Simulation summary

TiRh7 [Fm-3m], +2% biaxial strain in the (110) plane
functional: r2SCAN+SOC
energy difference ΔE with respect to the unstrained lattice: 18.46 meV/atom
mean in-plane stress (negative in compression): 10.31 GPa

Au5Al3 [P4/mmm]
functional: MACE-MPA-0 (machine-learned potential)
volume: 16.8 Å³ per atom

Y3InTe6 [R3m, no. 160]
functional: BLYP
remark: doubtful: it includes the strain energy of another functional's geometry
enthalpy of formation: -1.16 eV per atom

PbMg2SeTe2 [P3m1, no. 156], P = 2 GPa
functional: TPSSh
calculated lowest direct band-gap energy E_dir: 1.625 eV

CsK5P2 [P3m1], on the lattice of RbK5P2
functional: r2SCAN-L
calculated lowest direct band-gap energy E_dir: 0.577 eV

WCo2Zn [P4/mmm, no. 123]
functional: r2SCAN
enthalpy of formation: 0.12 eV per atom

ordered Hg0.6Zn0.4Se [Cm, no. 8]
functional: PBEsol
volume: 26.1 Å³ per atom

CoAgCu6 [Pmm2, no. 25]
functional: HSE06
volume: 12.9 Å³ per atom